Computed values

formula, space group, case, theory, remark, result
Cd-substituted wurtzite ZnO (8.33% cation-site substitution), -, "(0001) film at +3% biaxial strain, one quasi-random Zn44Cd4O48 cell, single domain", DFT-PBEsol, "not checked against measurements; the gap is narrow, which makes responses unsure", "piezoelectric stress coefficient e33 1.77 C m⁻²; piezoelectric stress coefficient e31 -0.38 C m⁻²; piezoelectric stress coefficient e15 -0.39 C m⁻²; piezoelectric modulus e31,f of a laterally clamped film -1.54 C m⁻²"
Ge-site-doped SiGe (F-43m) with 2.2×10²⁰ N atoms per cm³ (0.926% of that sublattice), -, "ordered alloy, periodic array of neutral dopants, at the undoped r2SCAN lattice, site symmetry 3m, no spin-orbit coupling", LAK on r2SCAN geometries, not checked against measurements, energy of the lowest majority-spin VBM-derived level relative to the undoped VBM -0.026 eV; spectral weight w of the lowest-lying sublevel of the majority-spin valence-band edge 64 %; shift of the second-lowest majority-spin VBM-derived level upon doping 0.040 eV; spectral weight of the second-lowest VBM-derived level (majority spin) 31 %
Ge(111):H, -, "neutral S atom on Ge's site, 1.25 nm² cell", RPBE//r2SCAN+rVV10, r2SCAN+rVV10 missed its lab check; includes a rearrangement of the surface; the dopant has lost some of that site's bonds, segregation energy from the eighth atomic layer to the top atomic layer (negative if favourable) -0.67 eV
polar orthorhombic (Pca21) HfO2 with Sr on 6.25% of the cation sites and Nb on 12.5% of the cation sites, -, "stress-free, one quasi-random Hf26Nb4Sr2O64 cell, uniform polarization reversal with oxygen crossing the cation planes, through Pbcm", HSE06 on r2SCAN+rVV10 geometries, not checked against measurements, "transition-state energy for polarization switching, relative to the initial polar state 176.2 meV per formula unit"
amorphous InGaO_x (In/Ga = 1/5), -, "Ga atom (bonded to 4 O; 3.61 Å from the defect) at an O vacancy holding two H (charge +2; as one H on metal and a hydroxyl; the missing O was bonded to 1 In and 2 Ga; nearest metals Ga at 1.8 Å, Ga at 1.9 Å, In at 2.5 Å, Ga at 3.2 Å and Ga at 3.6 Å)", DFT (r2SCAN), "not checked against measurements; a learned potential made the glass; without the cell's charged background, about 0.2 eV higher per unit of positive charge; with the core hole its sign may differ", "Ga 1s binding energy shift in the initial-state approximation, relative to the Ga mean in the pristine film 0.19 eV; Ga 1s binding energy shift without final-state effects, relative to the same atom in the absence of the defect 0.23 eV"
"hydroxyl-terminated α-Al2O3(0001), 15.3 bridging OH per nm²", -, "reaction O-AlEt2* + H2O2 → O-AlEt(OEt)* + H2O (oxidant's insertion; following O-H* + AlEt3 → O-AlEt2* + C2H6; the grafted Al is bonded to one O and one OH of the surface), 1.37 nm² cell", transition-state theory on ωB97M-V//r2SCAN+rVV10, not checked against measurements, log10 of the rate constant in s⁻¹ from the adsorbed state at 300 °C 5.8; log10 of the rate constant in s⁻¹ from the adsorbed state at 400 °C 6.7
InGaZnO4, P2/m, "N on O's site next to a vacancy of In, Ga and Zn ordered in rows, charge -1, spin 1/2, on the In site with 6 O at a mean 2.19 Å and the O site with 1 Ga and 3 In at a mean 2.15 Å, about C1 symmetry, nucleus: O with 2 Ga at 1.88 to 1.95 Å and 2 Zn at 2.00 to 2.25 Å, 2.72 Å from the atom with the most spin", DD-PBE0 on HSE06 geometries, this charge is never the stable one, isotropic part of the ¹⁷O hyperfine tensor -15.6 MHz; uniaxial hyperfine constant b of the oxygen-17 nucleus (A∥ = a + 2b) -4.60 MHz; e²qQ/h for ¹⁷O 4.52 MHz; spin-up minus spin-down electron count in the atom's Voronoi cell 0.026 electrons
gas-phase reaction Ga(C2H5)3 + PH3 → Ga(C2H5)2(PH2) + C2H6, -, -, transition-state theory with Eckart tunneling on r2SCAN-D4//ωB97X-D3(BJ), the same calculation in ωB97M-V missed its lab check on rates, log₁₀ of the rate coefficient in cm³ molecule⁻¹ s⁻¹ at 100 °C in the high-pressure limit -23.9; log₁₀ of the rate coefficient in cm³ molecule⁻¹ s⁻¹ at 200 °C in the high-pressure limit -21.8; log₁₀ of the rate coefficient in cm³ molecule⁻¹ s⁻¹ at 300 °C in the high-pressure limit -20.3; log₁₀ of the rate coefficient in cm³ molecule⁻¹ s⁻¹ at 400 °C in the high-pressure limit -19.3
β-Si3N4(0001) with 6.0 NH2 and 6.0 NH per nm², -, "band of the symmetric Si-Cl stretch of Cl bonded to Si (mixed with the skeletal bend at SiH bonded to two Cl and N; one mode per cell) at the reacting site after the step N-H* + SiHCl3 → N-SiHCl2* + HCl, 1.5 nm² cell", r2SCAN+rVV10, "the product may have lower forms; less sure, as it couples to atoms that were held", weight of the assigned motion in the band 76 %
monoclinic HfO2, -, "Li at an interstitial site adjacent to Hf-site Ti, net spin 0 μB at charge +1 and 1 μB at charge 0", DFT (r2SCAN), "the host also self-traps holes; such barriers missed their lab check, and real ones can be far lower", classical barrier for hole capture at charge state 0 (configuration-coordinate diagram) 1.38 eV; Marcus barrier for hole capture in charge state 0 1.13 eV
one Ca atom on a free-standing octahedral (1T) TiS2 monolayer missing one S atom from the upper face and a nearest S atom from the lower face, -, -, r2SCAN+rVV10, "not checked against measurements; the empty opening is metastable; the highest hop lies on one face, not in the crossing; assumes that the spin changes freely", through-sheet diffusion barrier from where the atom lands 1.56 eV
antipolar orthorhombic (Pbca) HfO2 with Y on 6.25% of the cation sites and Ta on 6.25% of the cation sites, -, "clamped to the polar phase's (001) plane at -2% biaxial strain, in its own lowest orientation, one quasi-random Hf28Y2Ta2O64 cell", HSE06 on r2SCAN+rVV10 geometries, not checked against measurements, ΔE vs. polar Pca21 film -52.7 meV per formula unit